Within DFT-PBEsol, hexagonal CuIn2SnO6 (P-6m2) (+1% biaxial strain in the (0001) plane) is found to have a total magnetic moment per atom of 0.10 μ_B/atom.

Within DFT-PBEsol, monoclinic Hf2TiCrN4 (P2/m) is found to have a total magnetic moment per atom of 0.14 μ_B/atom.

BiCoO2S (Pmm2) was studied in SCAN, where its total magnetic moment per atom equals 0.00 μ_B/atom.

Within DFT-PBE, orthorhombic Co2PtPd2Ni3 (Pmm2) (+4.5% shear strain between [001] and [100]) is found to have a total magnetic moment per atom of 0.89 μ_B/atom.

Within DFT-PBEsol, orthorhombic MnFe2PtB2 (Cmm2) is found to have a total magnetic moment per atom of 0.86 μ_B/atom.

Within PBE+U, tetragonal Na2SrV2O7 (I4/mmm) is found to have a total magnetic moment per atom of 0.00 μ_B/atom.

tetragonal manganese dioxide (P4_2nm) (+1% uniaxial strain along [110], other dimensions held) was studied in DFT (r2SCAN), where its total magnetic moment per atom equals 0.00 μ_B/atom.

trigonal Ag2MnO2F (P-3m1) was studied in DFT (r2SCAN), where its total magnetic moment per atom equals 0.66 μ_B/atom.

A two-dimensional (2D) nanosheet of MnBi2S4 (+1% biaxial strain in its plane) was studied in PBEsol+U, where its total magnetic moment per atom equals 0.71 μ_B/atom.

Within DFT (LDA), tetragonal HfNbTi2O8 (P-4m2) is found to have a total magnetic moment per atom of 0.06 μ_B/atom.

Within revPBE, RuCoH3 (Cmcm) (on the lattice of ZrCoH3) is found to have a total magnetic moment per atom of 0.48 μ_B/atom.

orthorhombic FeBi (Cmcm) was studied in DFT (LDA) (remark: not the ground state), where its total magnetic moment per atom equals 0.00 μ_B/atom.

monoclinic CrFeAlSb (P2_1) (+2% uniaxial strain along [001]) was studied in optB86b-vdW, where its total magnetic moment per atom equals 0.98 μ_B/atom.

cubic VMn2Si (Fm-3m) was studied in DFT (r2SCAN) (remark: doubtful), where its total magnetic moment per atom equals 0.25 μ_B/atom.

rhombohedral MgFeO3 (R-3) (+1% uniaxial strain along [0001]) was studied in DFT (LDA), where its total magnetic moment per atom equals 0.40 μ_B/atom.

La2ScFeO6 (R-3) was studied in mBJ, where its total magnetic moment per atom equals 0.50 μ_B/atom.

Within DFT-PBEsol, rhombohedral copper chromium disulfide (R-3m) (-1% uniaxial strain along [0001]) is found to have a total magnetic moment per atom of 0.00 μ_B/atom.

tetragonal Ca3MnReSe7 (I4mm) was studied in DFT-PBEsol, where its total magnetic moment per atom equals 0.34 μ_B/atom.

Fe2SeTe (P4mm) (-2.4% biaxial strain in the (001) plane) was studied in r2SCAN+rVV10, where its total magnetic moment per atom equals 1.18 μ_B/atom.

CuScCr2Se6 (R3) was studied in hybrid DFT (HSE06), where its total magnetic moment per atom equals 0.46 μ_B/atom.

cubic YVO3 (Pm-3m) was studied in DFT (r2SCAN) (remark: doubtful), where its total magnetic moment per atom equals 0.40 μ_B/atom.

Mn6Hg2CN (P4/mmm) was studied in DFT (LDA), where its total magnetic moment per atom equals 1.70 μ_B/atom.

CuCo3 (R-3m) was studied in DFT-PBE, where its total magnetic moment per atom equals 1.21 μ_B/atom.

Within DFT-PBEsol, a two-dimensional (2D) nanosheet of MnFeTe2 is found to have a total magnetic moment per atom of 0.95 μ_B/atom.